DFT results

According to r2SCAN, the (10-10) surface of WAlGe (P3212) has a surface energy per unit area of 2.0 J m⁻².
At the r²SCAN+rVV10 level, a tetragonal Ba8Zr3TiSe2S14(100) slab (P4mm, #99) (remark: about 0.9 eV less on a face of like energy; a learned potential puts a cut that couldn't be used 0.07 J/m² lower; the crystal distorts in a learned potential) shows a semi-local DFT electron affinity (EA) of 5.11 eV and an IE (semilocal DFT) of 5.60 eV.